Simulation summary

ωB97M-V//r2SCAN+rVV10 gives atomic S adsorbed on fluorinated α-Al2O3(0001), with 15.3 bridging F per nm² (coverage of 0.73 nm⁻²) (remark: not checked against measurements) an electronic adsorption energy ΔE_ads, exothermic negative of -0.12 eV.
r2SCAN+rVV10 gives imidazole adsorbed on amorphous HfO2 with 6.7 OH per nm² (molecularly adsorbed at 0.84 per nm²) (remark: not checked against measurements; one small patch, and a learned potential made the glass) an electronic adsorption energy ΔE_ads, exothermic negative of -1.52 eV.
r2SCAN+rVV10 predicts that atomic O adsorbed on hydroxylated wurtzite ZnO(10-10), with 3.0 terminal OH, 3.0 bridging OH and 3.0 H2O per nm² (coverage of 0.75 nm⁻²) (remark: not checked against measurements; at best metastable, as a reacted form is lower in r2SCAN+rVV10; a bond of the surface opens) has an electronic adsorption energy ΔE_ads, exothermic negative of -1.80 eV and an E_ads (vs. ½ O2) of 1.04 eV.
optB88-vdW//rev-vdW-DF2 gives RuO3 adsorbed on CO-precovered Ru(0001) with 7.9 CO per nm² (simulation cell of 1.02 nm² in the surface plane) (remark: the same calculation in rev-vdW-DF2 missed its lab check on clean surfaces) an adsorbate binding energy (negative = attractive) of -3.76 eV and a change in adsorption energy relative to the clean surface (positive = weaker binding) of 1.12 eV.
r2SCAN+rVV10 gives N2 adsorbed on α-quartz SiO2(0001) with 9.7 geminal silanols per nm² (coverage 0.70 per nm², intact) (remark: this method missed its lab check) an electronic adsorption energy ΔE_ads, exothermic negative of -0.15 eV.
HSE06-D3//r2SCAN+rVV10 predicts that MeOH adsorbed on fluorinated rutile TiO2(110), with 5.2 terminal F and 5.2 bridging F per nm² (molecularly adsorbed at 0.87 per nm²) (remark: not checked against measurements; depends on the slab's thickness; the surface is metastable, as it has a lower form) has an electronic adsorption energy ΔE_ads, exothermic negative of -0.48 eV.
ωB97M-V//r2SCAN+rVV10 gives HF on clean Si(100)-p(2×2) with buckled dimers (molecularly adsorbed at 0.85 per nm²) (remark: the same calculation in r2SCAN+rVV10 missed its lab check; at best metastable, as a reacted form is lower in r2SCAN+rVV10) an electronic adsorption energy ΔE_ads, exothermic negative of -0.39 eV.
RPBE//rev-vdW-DF2 gives MoOCl4 on O-precovered Mo(110) (5.3 O/nm²) (simulation cell of 1.12 nm² in the surface plane) (remark: the same calculation in rev-vdW-DF2 missed its lab check on clean surfaces; the layer rearranges into a higher form than its reference, and a lower one may exist; an adsorbed state may be short-lived; it may split as it lands) an adsorbate binding energy (negative = attractive) of -2.55 eV and a change in adsorption energy relative to the clean surface (positive = weaker binding) of 1.33 eV.
rev-vdW-DF2//r2SCAN+rVV10 predicts that WF6 adsorbate on a substrate-free WSe2 monolayer (molecularly adsorbed at 0.66 per nm²) (remark: not checked against measurements; the gap nearly closes, so it's sensitive to the cell and method) has an electronic adsorption energy ΔE_ads, exothermic negative of -0.23 eV.
r2SCAN+rVV10 gives CoCp(CO)2 adsorbed on Ge(100)-(2×1), with one H on each dimer atom (molecularly adsorbed at 0.78 per nm²) (remark: not checked against measurements) an electronic adsorption energy ΔE_ads, exothermic negative of -0.46 eV.
r2SCAN+rVV10//rev-vdW-DF2 predicts that SiH4 adsorbed on Si-terminated CoSi2(111) precovered with 3.6 CO per nm² (1.12 nm² cell) (remark: the same calculation in rev-vdW-DF2 missed its lab check on clean surfaces) has an adsorbate binding energy (negative = attractive) of -0.27 eV and a change in adsorption energy relative to the clean surface (positive = weaker binding) of -0.07 eV.
ωB97M-V//r2SCAN+rVV10 predicts that O2 on the bare GaAs(110) surface (molecularly adsorbed at 0.74 per nm²) (remark: the same calculation in r2SCAN+rVV10 missed its lab check; a bond of the surface opens) has an electronic adsorption energy ΔE_ads, exothermic negative of -1.02 eV.
CCSD(T)-corrected RPA+rSE//r2SCAN+rVV10 gives Hf(NMe2)4 adsorbed on amorphous Si3N4 with 4.3 NH2 and 4.3 NH per nm² (coverage 0.86 per nm², intact) (remark: not checked against measurements; one small patch, and a learned potential made the glass; the surface is metastable, as it has a lower form; a bond of the surface opens) an electronic adsorption energy ΔE_ads, exothermic negative of -1.70 eV.
RPA@PBEsol//r2SCAN+rVV10 gives EtOH adsorbed on bare TiN(100) (molecularly adsorbed at 0.86 per nm²) (remark: not checked against measurements) an electronic adsorption energy ΔE_ads, exothermic negative of -0.71 eV.
r2SCAN+rVV10 gives HfCp2Me2 adsorbed on bare W(110) (molecularly adsorbed at 0.88 per nm²) (remark: this method missed its lab check; partly dissociated, with a bond stretched by over 18%; at best metastable, as a reacted form is lower in r2SCAN+rVV10) an electronic adsorption energy ΔE_ads, exothermic negative of -2.72 eV.
r2SCAN+rVV10 predicts that CO2 adsorbed on bare Ir(111) (coverage 0.98 per nm², intact) (remark: this method missed its lab check) has an electronic adsorption energy ΔE_ads, exothermic negative of -0.26 eV.
r2SCAN+rVV10//rev-vdW-DF2 gives SiH2I2 on the Si-terminated tetragonal MoSi2(112) surface at an initial O coverage of 12.1 atoms/nm² (simulation cell of 1.24 nm² in the surface plane) (remark: the same calculation in rev-vdW-DF2 missed its lab check on clean surfaces; the surface itself rearranges; the layer has a lower arrangement that the search missed; may include a further rebuilding of the surface) an adsorbate binding energy (negative = attractive) of -0.75 eV.
rev-vdW-DF2 predicts that Rh(CH2CHCH2)3 adsorbed on Rh(111) (remark: this method missed its lab check) has an adsorbate binding energy (negative = attractive) of -1.29 eV and a formation energy relative to Rh(s), CH4(g) and H2(g) of 9.15 eV.
r2SCAN+rVV10//rev-vdW-DF2 gives the CH3 adsorbate on the Si/Ti-terminated Ti5Si3(0001) facet (remark: the same calculation in rev-vdW-DF2 missed its lab check; run without spin, with rev-vdW-DF2's change with spin added; the program warned about an electronic state) an adsorbate binding energy (negative = attractive) of -3.15 eV and a ΔE_form (ref. CH4(g) and H2(g)) of -0.80 eV.
rev-vdW-DF2 gives HNMe2 adsorbed on bare C54-TiSi2(001) (coverage 0.64 per nm², intact) (remark: not checked against measurements; the thin slab distorts; the surface is metastable, as it has a lower form) an electronic adsorption energy ΔE_ads, exothermic negative of -1.40 eV.